Simulation summary

Task: estimate the binary-encounter-Bethe (BEB) theory on Hartree-Fock orbitals with an ωB97M-V threshold result for gaseous ScCp (name: (cyclopentadienyl)scandium) (remark: not checked against measurements; Hartree-Fock's electronic state may differ from DFT's).
Answer: ionization rate constant K_iz for Maxwellian electrons at T_e = 2 eV 3.8e-15 m³/s, ionization rate constant K_iz for Maxwellian electrons at T_e = 3 eV 1.4e-14 m³/s, ionization rate constant K_iz for Maxwellian electrons at T_e = 5 eV 4.7e-14 m³/s and ionization rate constant K_iz for Maxwellian electrons at T_e = 10 eV 1.5e-13 m³/s

Q: What does PBEsol ΔSCF on r2SCAN+rVV10 geometries give for a C atom (bonded to 2 F and C, and to Cu of the surface; one of 2 alike) of intact adsorbed C2F4 on bare Cu(111) (coverage 1.14 per nm²) (remark: not checked against measurements)?
A: The work-function-corrected C 1s BE shift (adsorbate-free surface Φ added) relative to C bonded to 2 F and C in gas-phase C2F4 is -4.40 eV.

Q: What does r2SCAN give for F on O's site next to N on O's site in wurtzite ZnO [P63mc] (charge 0) (remark: such values missed their lab check, which had only other elements)?
A: The initial-state Zn 2p BE shift vs. pristine bulk (one atom, 1.3 Å from defect center) is 0.29 eV, the initial-state Zn 2p BE shift vs. pristine bulk (one atom, 2.2 Å from defect center) is 0.47 eV, the average change in zinc 2p binding energy from its perfect-crystal value for 2 atoms 2.6 Å from the defect center (initial-state approximation) is -0.29 eV, the average change in zinc 2p binding energy from its perfect-crystal value for 2 atoms 3.3 Å from the defect center (initial-state approximation) is 0.55 eV, the initial-state Zn 2p BE shift vs. pristine bulk (one atom, 3.4 Å from defect center) is -0.22 eV and the initial-state Zn 2p BE shift vs. pristine bulk (one atom, 4.5 Å from defect center) is 0.10 eV.

Q: What does r2SCAN give for a Zn atom (bonded to 4 O; 2.95 Å from the defect) at an O vacancy holding one H (charge +1; as H on metal; the missing O was bonded to 1 In, 1 Ga and 1 Zn; nearest metals In at 1.8 Å, Zn at 2.5 Å, Ga at 2.6 Å, In at 3.2 Å and Zn at 3.4 Å) in amorphous In-Ga-Zn oxide (In:Ga:Zn = 1:1:4) (remark: not checked against measurements; a learned potential made the glass; without the cell's charged background, about 0.2 eV higher per unit of positive charge; with the core hole its sign may differ)?
A: The initial-state Zn 1s binding energy relative to the average for zinc in the defect-free film is 0.13 eV and the initial-state contribution to the Zn 1s binding energy shift, referenced to the same atom with no defect present is -0.04 eV.